Crystal; Symmetry; System; Method; Remark; Result
rhombohedral As1 P1; No. 166; nanosheet, N = 3 layers; HSE06+D3(BJ); doubtful; WF 3.82 eV
Ti4Ir3; P-1; neutral Ir vacancy (site 2 of 3), 28-atom cell; r2SCAN+SOC; -; DOS within ~0.4 eV of E_F 0.730 states/eV per atom
intermetallic Mg₄Pt₂Ga₃; -; (100)-oriented slab, ≈14-Å-thick layer with the outermost Mg substituted by Li, indices in the ordered crystal's lattice basis; HSE06; -; calculated band gap E_g 0.00 eV
hexagonal zirconium gold tin carbide (Zr₄AuSnC₂); No. 187; neutral tin vacancy defect, relative to the pure elements, supercell of 32 atoms; r2SCAN+SOC; doubtful: it includes the strain energy of another functional's geometry; ΔE_f 2.65 eV